Computed values

Co4 In1 O8 (space group No. 216) by DFT-HSE06 (remark: doubtful: the run may have ended in a false, metastable or unconverged electronic or spin state) -> density of states within about 0.4 eV of the Fermi energy 0.320 states/eV per atom, spin polarization around the Fermi energy -91.28 %, largest local magnetic moment (spin contribution) 0.151 Bohr magnetons
Mo4 Pt1 Ta5 (110) (space group No. 123), 9.1 Å film by DFT-HSE06 (remark: doubtful) -> density of states within about 0.2 eV of the Fermi energy 0.499 states/eV per atom
Ca2PdH4 (space group I4/mmm), (100) surface, 7.0 Å film by HSEsol -> calculated E_gap 0.29 eV
Ir2 Ni1 Sc3 (space group No. 164), Ru_Ir center (site 2 of 3), 1 in 12 by DFT-r2SCAN -> cell length a 4.519 angstrom, unit-cell edge length c 11.05 angstrom, average distance from the dopant site to its 8 nearest neighbors 2.760 angstrom, relative variation of the volume per atom -0.175 %